Computed values

HSE06 predicts that RbKMgSnTe4 (P4222) has an energy relative to the I222 ordering of 78.29 meV/atom.